DFT results

formula & space group & theory & result \\
\hline
tetragonal Zn$_{2}$SnSe$_{4}$ & P-42m & r²SCAN+rVV10 shifted to the HSE06 gap & refractive index for 589 nm light polarised normal to the c axis 2.96; refractive index along the c axis at 589 nm 2.83 \\
orthorhombic Cs$_{3}$AsSe$_{4}$ & Pnma & r²SCAN+rVV10 shifted to the HSE06 gap & refractive index n$_{a}$ at 589 nm 2.27; index of refraction along b at a wavelength of 589 nm 2.26; refractive index along the c axis at 589 nm 2.22 \\
rhombohedral K$_{3}$Sm$_{3}$NpS$_{8}$ & R-3m & r²SCAN+rVV10 shifted to the HSE06 gap & refractive index for 589 nm light polarised normal to the c axis 2.23; refractive index along the c axis at 589 nm 2.05 \\
Ga2Se5 & C2/m & r²SCAN+rVV10 shifted to the HSE06 gap & principal refractive index at 589 nm (56° from a) 2.76; refractive index at 20° from [001] at a wavelength of 589 nm 3.72; index of refraction along b at a wavelength of 589 nm 4.34 \\
orthorhombic PbS$_{2}$O$_{3}$ & Pbca & r²SCAN+rVV10 shifted to the HSE06 gap & refractive index n$_{a}$ at 589 nm 2.18; index of refraction along b at a wavelength of 589 nm 2.22; refractive index along the c axis at 589 nm 2.12 \\
hexagonal PtO$_{2}$ & P6$_{3}$mc & r²SCAN+rVV10 shifted to the HSE06 gap & refractive index for 589 nm light polarised normal to the c axis 2.99; refractive index along the c axis at 589 nm 2.28 \\
triclinic TlCeGeS$_{4}$ & P-1 & r²SCAN+rVV10 shifted to the HSE06 gap & principal refractive index at 589 nm (44° from a) 2.31; principal refractive index at 589 nm (46° from a) 2.33; refractive index at 26° from [001] at a wavelength of 589 nm 2.38 \\
C12H10Br3N3O2 & P-1 & r²SCAN+rVV10 shifted to the HSE06 gap & principal refractive index at 589 nm (14° from a) 1.69; refractive index at 41° from [001] at a wavelength of 589 nm 2.53; RI at 589 nm (vibration direction 39° from b) 2.18 \\
monoclinic KMoO$_{3}$F & P2$_{1}$/m & r²SCAN shifted to the HSE06 gap & refractive index at 5° from [001] at a wavelength of 589 nm 1.83; index of refraction along b at a wavelength of 589 nm 1.88; principal refractive index at 589 nm (axis close to the bc-plane normal) 1.99 \\
monoclinic CsRbSiSeS$_{2}$ & C2/m & r²SCAN+rVV10 shifted to the HSE06 gap & index of refraction along b at a wavelength of 589 nm 1.91; refractive index at 22° from [001] at a wavelength of 589 nm 2.01; principal refractive index at 589 nm (15° from a) 2.05 \\
monoclinic K$_{3}$AuH$_{2}$ & P2$_{1}$/m & r²SCAN+rVV10 shifted to the HSE06 gap & principal refractive index at 589 nm (26° from a) 2.05; refractive index at 13° from [001] at a wavelength of 589 nm 2.12; index of refraction along b at a wavelength of 589 nm 2.25 \\
orthorhombic Cs$_{4}$Hg$_{2}$PbSn & Amm2 & r²SCAN shifted to the HSE06 gap & refractive index n$_{a}$ at 589 nm 3.51; index of refraction along b at a wavelength of 589 nm 2.51; refractive index along the c axis at 589 nm 4.33 \\